Compound	Symmetry	Case	Method	Result	measured
SiO2	P6422	-3.6% biaxial strain in the (11-20) plane	PBEsol	length of lattice vector a 4.994 angstrom; lattice constant c 5.359 angstrom; crystallographic density D$_x$ 2.497 g/cm³; average nearest-neighbour interatomic distance 1.602 angstrom; min. O–1NN distance 1.599 angstrom; maximum distance from O to its first-shell neighbors 1.612 angstrom	unstrained SiO2 (high quartz (hexagonal, called α in source), P6222): density = 2.533 g/cm³ (high-temperature form); unstrained SiO2 (β-quartz, P6222): a = 4.999, c = 5.459 Å
Cd2Pb3Se2Te3	Cm	-	r2SCAN	m$_e$* 0.66 m0	-
W3MoSi8	C2/m	-	optB88-vdW	electronic density of states near the Fermi level (within about 0.4 eV) 0.133 states/eV per atom	-
GeSi$_2$O$_6$	C2, #5	-2.4% uniaxial strain along [100]	PBE	maximum distance from Si to its first-shell neighbors 1.637 angstrom; mean ε$_{trans}$ 0.390 %	-